Simulation summary

With r2SCAN meta-GGA, we obtain for Sn2PbSi2Ge5 (C2) (remark: doubtful: it includes the strain energy of another functional's geometry) a heat of formation of 0.1 eV/atom.

With PBE+D3(BJ), we obtain for a sheet of CuSnO2 (P4mm) (1 layer) a heat of formation of -0.7 eV/atom.